DFT results

We ran ωB97X-D3(BJ) on the product complex of the gas-phase ligand exchange GaHF2 + SiH4 → GaH2F + SiH3F (singlet) and found that its distance between the Ga and F atoms whose bond is broken in the reaction is 2.19 Å, its bond order (Mayer) of the Ga–F bond broken on going from reactants to products is 0.20, its distance between the Si and H atoms whose bond is broken in the reaction is 4.07 Å, its bond order (Mayer) of the Si–H bond broken on going from reactants to products is 0.00, its r(Ga–H) for the bond made in the reaction is 1.56 Å and its gallium-hydrogen bond order from Mayer analysis for the bond that the reaction forms is 0.96.
We ran ωB97X-D3(BJ) on the exchange reaction GaF3(g) + SiH(CH3)3(g) → GaHF2(g) + SiF(CH3)3(g) and found that its length of the first reactant's gallium–fluorine bond undergoing reaction is 1.73 Å, its MBO of the reacting Ga–F bond in reactant 1 is 1.06, its Hirshfeld charge q_Ga in reactant 1 is 0.83 e, its bond distance d(Si–H) (reactant 2, reacting bond) is 1.49 Å, its Mayer bond order (MBO) of the reactive Si–H bond in the second reactant is 0.94 and its charge on the silicon centre in the second reactant by Hirshfeld partitioning is 0.36 e.
When the abstraction saddle point of the gas-phase reaction GaF3 + SiCl3 → GaF2 + SiCl3F (on the doublet potential energy surface) is calculated with ωB97X-D3(BJ), the interatomic distance R(Ga-F) of the cleaving bond is 1.83 Å, the MBO of the breaking Ga–F bond is 0.73, the r(Si–F) for the bond being formed is 2.28 Å and the MBO(Si···F) for the bond being formed is 0.27.